Calculated properties

crystal; space group; functional; remark; net spin moment [Bohr magnetons per atom]
hexagonal MgZr₂N; #194; r2SCAN+rVV10; -; 0.00
tetragonal CsHg₂Br₅; #140; r2SCAN+rVV10; -; 0.00
hexagonal Ca₂La₃Sb₃As; #193; r2SCAN; -; 0.05
orthorhombic ScMoI₂Cl₄; #51; r2SCAN+U; -; 0.00
tetragonal V₄NF₅; #141; r2SCAN+U; -; 0.00
Ta2RuB2; P4/mbm; PBE; -; 0.00
AgNiF3; I4/mcm; r2SCAN; -; 0.00
tetragonal Li₂CaZrO₄; #119; r2SCAN; -; 0.00
monoclinic Y₃Pt₃Ga₈; #12; r2SCAN; -; 0.00
tetragonal HfRhGa₅; #123; r2SCAN; -; 0.00
tetragonal LiBaNbO₄; #82; HSE06; -; 0.00
LiMgN; P4/nmm; r2SCAN+rVV10; -; 0.00
cubic KCoCrF₆; #216; r2SCAN+U; -; 0.67
K3CuO2; P42/mnm; r2SCAN; -; 0.00
orthorhombic K₅Na₃Pt₄As₈; #25; r2SCAN+rVV10; -; 0.00
triclinic Hg₂B₂O₅; #2; r2SCAN; -; 0.00
LaLuO3; R-3; r2SCANh; -; 0.00
GdMg3; Pm-3m; PBE; -; 0.00
tetragonal GdCoSi; #129; r2SCAN; -; 0.00
monoclinic Zn₂Mn₃O₅; #8; r2SCAN+U; -; 0.00
monoclinic V(OH)₂; #12; r2SCAN+rVV10; -; 0.00
stannite Cu₂HgGeTe₄; -; r2SCAN+rVV10; -; 0.00
tetragonal CaUF₆; #84; r2SCAN+U; the magnetic order is undecided; 0.00
tetragonal FeOF (iron oxyfluoride); #127; r2SCAN+U; -; 0.00
Na3Tl2OsO6; C2/m; r2SCAN; -; 0.08
monoclinic LiCr₂F₆; #15; r2SCAN; -; 0.78
monoclinic In₃O₄F; #12; r2SCAN+rVV10; -; 0.00
tetragonal Ca₄PtAu₂Pb; #123; r2SCAN; -; 0.00
tetragonal BaHAt; #129; r2SCAN+rVV10; -; 0.00
monoclinic LiAg₃Mn₂O₆; #12; r2SCAN+U; -; 0.00
rhombohedral Cs₂LiInCl₆; #166; r2SCAN+rVV10; -; 0.00
orthorhombic HfOsP; #62; LDA; -; 0.00